First-principles data

| Compound | Case | Functional | Remark | Quadrupole coupling C_Q of ⁶⁷Zn [MHz] |
|---|---|---|---|---|
| amorphous In-Ga-Zn oxide (In:Ga:Zn = 1:1:2) | Zn atom (bonded to 4 O; to 5 O without the defect; 2.70 Å from the defect) at an O vacancy holding one H (charge +1; as H on metal; the missing O was bonded to 2 In and 2 Zn; nearest metals Zn at 1.7 Å, In at 2.2 Å, In at 2.5 Å, Zn at 2.7 Å and Ga at 3.2 Å) | LAK on r2SCAN geometries | such values missed their lab check; a learned potential made the glass | 19.9 |
| amorphous Ga-Zn mixed oxide with a molar Ga-to-Zn ratio of 1:5 | Zn atom (bonded to 4 O; 3.74 Å from the defect) at interstitial H (charge -1; as H on metal; nearest metals Zn at 1.6 Å, Zn at 1.7 Å, Zn at 2.4 Å, Zn at 2.4 Å and Zn at 3.0 Å) | HSE06 on r2SCAN geometries | such values missed their lab check; a learned potential made the glass; usually not the lowest form at this charge | 19.6 |